Crystal	Symmetry	Theory	Imaginary part of the dielectric constant due to interband transitions at 3 eV	Imaginary part of the dielectric constant due to interband transitions at 5 eV
Ce1 Ni1 Sn1	Pnma, orthorhombic	r2SCAN meta-GGA	14	8.8